Computed values

binary-encounter-Bethe (BEB) theory on G0W0 levels//ωB97X-D3(BJ) gives gaseous Fe(OAc)3 (name: tris(acetato)iron) (remark: not checked against measurements) a total electron-impact ionization cross section at 100 eV of 26.3 Å², a total electron-impact ionization cross section at 200 eV of 22.5 Å², a total electron-impact ionization cross section at 500 eV of 14.1 Å² and a total electron-impact ionization cross section at 1000 eV of 8.77 Å².
RPBE//r2SCAN+rVV10 predicts that the reaction 1/2 O2(g) → O(surface) on initially bare Pd(111), after adsorbing 1.3 O per nm² (0.79 nm² cell) (remark: r2SCAN+rVV10 missed its lab check; its electronic state is in doubt; r2SCAN+rVV10's magnetism here may be an artefact) has a mean reaction energy (from zero up to this coverage) of -0.85 eV.